Simulation summary

Within PET-MAD-S 1.6+D3(BJ) (machine-learned potential), cassiterite (SnO$_2$) (remark: without LO-TO splitting) is found to have a highest phonon wavenumber at q = 0 (without LO–TO splitting) of 768 cm-1. Experiment gives it a highest zone-centre phonon of 777 cm⁻¹ (rutile, single crystal, B2g mode).
Tl3NbO4 (Imm2) (at 4 GPa) was studied in r²SCAN (remark: without LO-TO splitting), where its highest phonon wavenumber at q = 0 (without LO–TO splitting) equals 847 cm-1.
Within PBEsol, tetragonal KNaS (P4/nmm) is found to have a ΔH$_f$ of -1.1 eV atom⁻¹.
Within PBEsol+D3, orthorhombic InBiO$_4$ (Cmcm) (remark: doubtful: it includes the strain energy of another functional's geometry) is found to have a ΔH$_f$ of -1.0 eV atom⁻¹.
orthorhombic PbMgSnS$_3$ (Imm2) was studied in MACE-MPA-0 (machine-learned potential), where its V/N equals 24 Å³ per atom.
orthorhombic ordered Mg$_{0.25}$Zn$_{0.75}$Se$_{0.75}$Te$_{0.25}$ (Amm2) ((001) biaxial strain, ε = -1.5%) was studied in PBEsol, where its V/N equals 24 Å³ per atom.
AlIn3AsSb3 (Pmm2) was studied in LDA (VWN), where its calculated bandgap equals 0.0 eV.
trigonal RhPt$_2$Al$_2$ (P$\bar{3}$m1) was studied in r²SCAN, where its D$_{calc}$ equals 12.09 g/cm^3, its average nearest-neighbor distance ⟨d$_{NN}$⟩ equals 2.513 angstrom, its a-axis lattice constant equals 4.106 angstrom, its unit-cell edge length c equals 5.149 angstrom and its Al-site bond length averaged over the 8 nearest neighbours equals 2.535 angstrom.
Within HISS, LaRu2SiAs (I4mm) (-1% biaxial strain in the (001) plane) is found to have a calculated bandgap of 0.0 eV.
Within LDA, tetragonal CaGa$_2$Al$_2$ (P4/nmm) is found to have a calculated bandgap of 0.0 eV.
Within HSE06, Nb2AsP (R3m) (on the lattice of Hf2AsP) is found to have a density of states within about 0.2 eV of the Fermi energy of 0.732 states/eV per atom and an average v$_F$ of 4.926 10⁵ m/s.
Within PBEsol, tetragonal LiBaSH (P4/nmm) is found to have a ΔH$_f$ of -1.2 eV atom⁻¹.